GGA-PBEsol predicts that CaFe2Si2 (I4/mmm) (at 2 GPa) has a DOS near EF (about ±0.2 eV) of 0.819 states/eV per atom, a near-EF spin polarization of -45.54 % and a highest spin moment of any atom of 0.802 μB.
PBEsol+SOC predicts that the scandium zirconium phosphide ScZrP2 (No. 166) has a DOS near EF (about ±0.2 eV) of 0.382 states/eV per atom and a mean Fermi speed of 6.197 10⁵ m/s.
MS-PBEl predicts that PtNi2Ga (I-4m2) has a DOS near EF (about ±0.2 eV) of 1.306 states/eV per atom and a mean Fermi speed of 2.178 10⁵ m/s.
LDA predicts that MoCr2Ge (Ama2) has a DOS near EF (about ±0.2 eV) of 0.727 states/eV per atom.
HSE predicts that Sc4CoAu2Ga (R-3m) has a DOS near EF (about ±0.2 eV) of 0.499 states/eV per atom, a Hill shear modulus of 39.08 GPa, a Young's modulus E in the Hill approximation of 104.5 GPa, a single-crystal elastic constant C11 of 169.8 GPa, a single-crystal elastic constant C12 of 88.82 GPa and a single-crystal elastic constant C13 of 64.94 GPa.
HSE06+D3(BJ) gives AsSb (No. 194) a DOS near EF (about ±0.2 eV) of 0.391 states/eV per atom and a mean Fermi speed of 10.57 10⁵ m/s.
r2SCAN+D3(BJ)-ATM+SOC gives Sc5SiTe4 (I4/m) (+4.5% biaxial strain in the (001) plane, other dimensions held) a DOS near EF (about ±0.2 eV) of 0.640 states/eV per atom.
HLE17 predicts that Ag3Cu5 intermetallic (No. 10) (remark: doubtful: the k-mesh, or the interpolation on it, may be too coarse) has a DOS near EF (about ±0.2 eV) of 0.262 states/eV per atom.
GGA-PBEsol predicts that TaNbMo2 intermetallic (No. 47) ((010)-plane biaxial strain: -3%) has a DOS near EF (about ±0.2 eV) of 0.625 states/eV per atom, a mean Fermi speed of 7.278 10⁵ m/s, a strain-induced change in total energy of 33.05 meV atom⁻¹ and a mean biaxial stress (tension positive) of -11.23 GPa.
GGA-PBEsol predicts that Cr2AsTe6 (No. 162) has a DOS near EF (about ±0.2 eV) of 0.549 states/eV per atom, a near-EF spin polarization of -5.70 %, a highest spin moment of any atom of 2.545 μB, an E_MCA (positive: easy axis, negative: easy plane) of -0.178 meV atom⁻¹, a MAE density (easy axis if positive) of -1.131 MJ/m³ and an orbital part of the moment on the most strongly magnetic element of 0.012 μB.
r2SCAN+rVV10 predicts that Sc4PtNi2Al intermetallic (No. 166) has a DOS near EF (about ±0.2 eV) of 0.613 states/eV per atom.
SCAN gives the potassium tantalum bromide K2TaBr6 (No. 225) (fixed K2TaCl6 cell) a DOS near EF (about ±0.2 eV) of 0.690 states/eV per atom.
LDA predicts that Rh3IrAl4 intermetallic (No. 123) ((110) in-plane biaxial strain of +2%, no out-of-plane cell relaxation) has a DOS near EF (about ±0.2 eV) of 0.352 states/eV per atom.
vdW-DF2 gives Ni2CoCuIn2 intermetallic (No. 156) (fixed Ni2AgCuIn2 cell) a DOS near EF (about ±0.2 eV) of 0.691 states/eV per atom, a near-EF spin polarization of -14.46 % and a highest spin moment of any atom of 0.763 μB.
OFR2 predicts that TiAgAl3 intermetallic (No. 156) (P = 15 GPa) has a DOS near EF (about ±0.2 eV) of 0.556 states/eV per atom.
PBEsol+SOC predicts that IrPd2 intermetallic (No. 139) (P = 4 GPa) has a DOS near EF (about ±0.2 eV) of 1.661 states/eV per atom and a mean Fermi speed of 2.901 10⁵ m/s.
optB86b-vdW predicts that MgPd4Zn3 intermetallic (No. 123) has a DOS near EF (about ±0.2 eV) of 0.222 states/eV per atom.
OFR2 predicts that BaRh2Sn intermetallic (No. 194) has a DOS near EF (about ±0.2 eV) of 0.697 states/eV per atom.
r2SCAN-L gives A15 Nb3Sn (No. 223) ((110) in-plane biaxial strain of -3%, no out-of-plane cell relaxation) (remark: doubtful: the cells may differ in a second way, such as a distortion that only some of them made, so their differences needn't come from the stated change) a DOS near EF (about ±0.2 eV) of 1.267 states/eV per atom.
GGA-PBEsol gives MoZn intermetallic (No. 139) ((100)-plane biaxial strain: -2%) a DOS near EF (about ±0.2 eV) of 0.386 states/eV per atom, a strain-induced change in total energy of 13.07 meV atom⁻¹ and a mean biaxial stress (tension positive) of -7.406 GPa.
LDA gives MoRh (P4/mmm) (-2.4% biaxial strain in the (001) plane) a DOS near EF (about ±0.2 eV) of 0.572 states/eV per atom and a mean Fermi speed of 7.027 10⁵ m/s.
PBEsol+SOC gives WAg intermetallic (No. 221) (P = 3 GPa) a DOS near EF (about ±0.2 eV) of 1.203 states/eV per atom and a mean Fermi speed of 3.502 10⁵ m/s.
r²SCAN gives Al4NAs3 (No. 38) (P = 8 GPa) a DOS near EF (about ±0.2 eV) of 0.081 states/eV per atom.
BEEF-vdW gives the lanthanum nickel copper germanide La2NiCuGe2 (No. 187) ((0001)-plane biaxial strain: +2%) a DOS near EF (about ±0.2 eV) of 0.887 states/eV per atom.